## O vacancy with 2 added F atoms near the amorphous Al2O3/amorphous InGaZnO4 interface, in the amorphous InGaZnO4, 0.2 Å away from interface 1
HSE06 hybrid DFT results
remark: one site in one model
total spin magnetisation in charge state +1: 1 μ_B
peak single-atom spin from Hirshfeld population analysis, on O, in the +1 charge state: 0.49 μ_B

## near-interface Mg_Ga plus H in an a-Al2O3/a-InGa3Zn2O8 stack, in the amorphous InGa3Zn2O8, 2.3 Å away from interface 1
HSE06 hybrid DFT results
remark: one site in one model
total spin magnetisation in charge state 0: 0.00 μ_B

## H-decorated O vacancy near the interface of amorphous HfO2 on amorphous InGaZn4O7, in the amorphous InGaZn4O7, 1.8 Å away from interface 1
HSE06 hybrid DFT results
remark: one site in one model; the passivant doesn't stay bonded at the defect
total spin magnetisation in charge state +3: 0.00 μ_B
shortest bond length of the H atom, to O, charge state +3: 1.001 angstrom
partial charge of the hydrogen atom from intrinsic atomic orbitals, charge state +3: 0.36 e

## In vacancy with 3 added H atoms near the amorphous HfO2/amorphous In3GaZn2O8 interface, in the amorphous In3GaZn2O8, 3.2 Å away from interface 1
HSE06 hybrid DFT results
remark: one site in one model
total spin magnetisation in charge state 0: 0.00 μ_B

## C dangling bond (backed by three Si) with added H near the interface of nitrided SiO2 on the polar faces of 4H-SiC, 1.0 Å into the 4H-SiC from interface 2, the C face, (000-1), of 4H-SiC against nitrided SiO2
HSE06 hybrid DFT results
remark: one site in one model
total spin magnetisation in charge state 0: 0.00 μ_B

## V_O with added H near the a-SiO2/a-InGaZnO4 interface (model 2), in the amorphous InGaZnO4, 3.2 Å away from interface 1
HSE06 hybrid DFT results
remark: one site in one model; the passivant doesn't stay bonded at the defect
total spin magnetisation in charge state +2: 1 μ_B
shortest bond length of the H atom, to O, charge state +2: 0.973 angstrom
partial charge of the hydrogen atom from intrinsic atomic orbitals, charge state +2: 0.41 e
peak single-atom spin from Hirshfeld population analysis, on Ga, in the +2 charge state: 0.36 μ_B

## F adsorbed on free-standing monolayer 1T-ZrS2
HSE06 hybrid DFT results
remark: a carrier spreads over the cell; such sites, shapes and spins missed their lab check
net spin polarization N_↑ − N_↓ in the 0 charge state: 1 μ_B
separation between the F atom and its closest neighbour, Zr, for q = 0: 1.91 angstrom
vertical height of F above the outermost atomic layer of the monolayer, charge state 0: 1.26 angstrom
Bader charge of the F atom in charge state 0: -0.69 e

## nitrogen vacancy near the interface of silicon (001) with Si3N4, distance to interface 1 = 3.2 Å, in a-Si3N4, Si coordination number 3
HSE06 hybrid DFT results
remark: one site in one model
total spin magnetisation in charge state 0: 1 μ_B
shortest Si–Si internuclear distance across the vacancy with defect charge q = 0: 2.58 angstrom
peak single-atom spin from Hirshfeld population analysis, on Si, in the 0 charge state: 0.57 μ_B

## oxygen vacancy near the interface of silicon (001) with HfSiO4, 5.7 Å into amorphous HfSiO4 from interface 2, the lower (001) face of Si against HfSiO4, site bonded to 2 Si
HSE06 hybrid DFT results
remark: one site in one model
total spin magnetisation in charge state +1: 1 μ_B
shortest Si–Si internuclear distance across the vacancy with defect charge q = +1: 3.49 angstrom
peak single-atom spin from Hirshfeld population analysis, on Si, in the +1 charge state: 0.59 μ_B

## interstitial Au impurity in a-Si:H with hydrogen concentration of 10 at.%, charge state -1, averaged over the lowest-energy site in each cell
r2SCAN meta-GGA results
remark: a learned potential made the glass
total magnetisation: 0 μ_B

## one H atom on free-standing monolayer 1H-WS2 with one S vacancy in the upper face, at the transition state for passing through
RPBE-D3(0) on r2SCAN+rVV10 geometries results
total magnetization: 1 μ_B

## substitutional Re on the W site with an adjacent H adatom in freestanding single-layer 2H-WSe2
HSE06 hybrid DFT results
remark: the same atoms are lower as another defect; such sites, shapes and spins missed their lab check
net spin polarization N_↑ − N_↓ in the +1 charge state: 1 μ_B
separation between the Re atom and its closest neighbour, Se, for q = +1: 2.47 angstrom
Bader charge of the Re atom in charge state +1: 0.62 e
separation between the H atom and its closest neighbour, Se, for q = +1: 1.52 angstrom
vertical height of H above the outermost atomic layer of the monolayer, charge state +1: 1.16 angstrom
Bader charge of the H atom in charge state +1: -0.06 e